DFT results

Calculations on a Zn atom (bonded to 4 O and 1 H; to 5 O without the defect; 1.92 Å from the defect) at an O vacancy holding one H (charge +1; as H on metal; the missing O was bonded to 3 In and 1 Zn; nearest metals In at 2.0 Å, Zn at 2.0 Å, In at 2.3 Å, In at 2.4 Å and Ga at 3.2 Å) in amorphous 2:1:1 indium-gallium-zinc oxide with DFT-r2SCAN (remark: not checked against measurements; a learned potential made the glass; without the cell's charged background, about 0.2 eV higher per unit of positive charge; with the core hole its sign may differ) yield an initial-state Zn 1s core-level binding energy shift relative to the Zn average in the defect-free film of 0.24 eV and a ΔEB(Zn 1s, initial state) with respect to the same site in the defect-free cell of 0.66 eV.

Calculations on the pre-reaction complex of the gas-phase ligand exchange TiH3I + BH3 → TiH4 + BH2I (singlet) with ωB97X-D3(BJ) yield a r(Ti–I) of the scissile bond of 2.52 angstrom, a Ti-I Mayer bond order (bond broken by the reaction) of 1.22, a r(B–H) of the scissile bond of 1.27 angstrom, a B-H Mayer bond order (bond broken by the reaction) of 0.67, a distance between the Ti and H atoms that become bonded in the reaction of 1.91 angstrom and a Ti–H Mayer BO (bond made in the reaction) of 0.30.

With HISS, we obtain for interstitial Fe in zinc-blende GaAs (F-43m) (net spin 4 μB at charge +2 and 3 μB at charge +1, in a metastable form at charge +2) (remark: such values missed their lab check) a photon energy of vertical emission on electron capture at charge +2, if radiative of 1.50 eV and a vertical hole photoionization energy of the defect in charge state +2 of 0.22 eV.

Calculations on a Ga atom (bonded to 4 O; 3.80 Å from the defect) at an O vacancy holding one H (charge +1; as H on metal; the missing O was bonded to 2 Ga and 1 Zn; nearest metals Ga at 1.9 Å, Zn at 2.0 Å, Ga at 2.5 Å, Ga at 2.5 Å and Zn at 3.5 Å) in amorphous gallium-zinc oxide (2:1 Ga:Zn) with DFT-r2SCAN (remark: such values missed their lab check; a learned potential made the glass; includes a lasting rearrangement of the glass) yield a gallium-71 quadrupolar coupling C_Q of 19.5 MHz and a η (EFG) of 0.60.

With rev-vdW-DF2, we obtain for SiH3CH3 on Si-terminated Mo3Si(110) with 17.7 F atoms per nm² preadsorbed (1.35 nm² cell) (remark: this method missed its lab check on clean surfaces; the surface itself rearranges; it binds differently on the clean surface) an adsorption energy penalty vs. the clean surface (positive = weaker binding) of 1.18 eV.

With r2SCAN+rVV10, we obtain for hydroxylated α-Al2O3(1-102), with 4.1 terminal OH and 4.1 bridging OH per nm² (1.22 nm² cell) a highest occupied state of the slab's upper half relative to the vacuum level of -6.55 eV and a lowest unoccupied state in the upper half of the slab, referenced to the vacuum level of -1.33 eV.

With HSE06-D3(BJ)//r2SCAN+rVV10, we obtain for a neutral Si atom on In's site in clean InAs(001)(2×4)-β2 (2.96 nm² cell) (remark: r2SCAN+rVV10 missed its lab check; its electronic state is in doubt) a segregation energy from layer 6 to a fourfold site in layer 2, negative if favored of -0.13 eV, an E_seg(L6→L2, threefold), negative for favourable segregation of -0.03 eV and a ΔE(6→4), negative when favorable of -0.11 eV.

Calculations on a Cl–Be defect pair (ClC–BeSi) in 4H-silicon carbide (in its lowest form at each charge) with DFT-HSE06 (remark: not checked against measurements) yield an algebraically smallest eigenvalue of Pij, the elastic dipole tensor, in the 0 charge state (positive if the crystal expands) of 10.7 eV, a median of the three elastic dipole tensor eigenvalues for the defect with charge 0 (positive when the crystal tends to expand) of 11.1 eV and a largest eigenvalue of the defect force-dipole tensor at charge 0 (positive when the defect expands the lattice) of 13.5 eV.